Calculated properties

When the sublimation Ag2(thd)2(PEt3)2(s) → Ag2(thd)2(PEt3)2(g) (molecular crystal, space group P-1, 2 formula units per primitive cell) is calculated with r²SCAN-D4//rev-vdW-DF2 (remark: the same calculation in rev-vdW-DF2 missed its lab check on differences between like compounds), the enthalpy of sublimation at 298 K is 174.4 kJ/mol.